Computed values

We ran GW (G0W0 from PBE) on AlSb [F-43m] (+3% biaxial strain in the (111) plane, other dimensions held) and found that its calculated band gap is 1.30 eV. Measurements on unstrained AlSb (F-43m) find a band gap of 1.58 eV (indirect). When In4AlN2As3 [C2] is calculated with PET-MAD-S 1.6 (machine-learned potential), the lowest optical phonon at the zone centre (negative if imaginary) is 74.89 cm⁻¹. We ran PET-OMat-S (machine-learned potential) on NbMnC [No. 119] and found that its lowest optical phonon at the zone centre (negative if imaginary) is 149.7 cm⁻¹. When ZrTiN₂ [No. 166] (+0.8% biaxial strain parallel to (0001)) is calculated with PBE, the density of states within about 0.2 eV of the Fermi level is 0.389 states/eV per atom. When LaH₂F [No. 191] is calculated with WC, the formation energy is -1.71 eV/atom. We ran SevenNet-l3i5 (machine-learned potential) on SrCaHfZrO₆ [No. 216] and found that its formation energy is -3.22 eV/atom. We ran r2SCAN+D3(BJ) on InSc3N4 [P-6m2] (+2.25% shear strain between [11-20] and [0001]) and found that its electron effective mass is 0.29 m_e. We ran MACE-MPA-0 (machine-learned potential) on Ruddlesden-Popper Sr2HfO4 [I4/mmm] and found that its volume is 15.5 Å³/atom. When GeSiO₄ [No. 9] (-1.6% biaxial strain parallel to (001)) is calculated with PBEsol (remark: doubtful), the hole mass (harmonic mean over directions) is 3.980 m_e. We ran PET-MAD-S 1.6 (machine-learned potential) on cadmium indium selenide (CdIn₂Se₄) [No. 121] and found that its formation energy is -0.73 eV/atom. We ran PBE0@PBE on PbZrO₂Se [No. 99] and found that its calculated smallest direct gap is 3.917 eV. We ran PBE on CdPO₃ [No. 146] (+1.2% uniaxial deformation along [0001]) and found that its calculated smallest direct gap is 1.640 eV.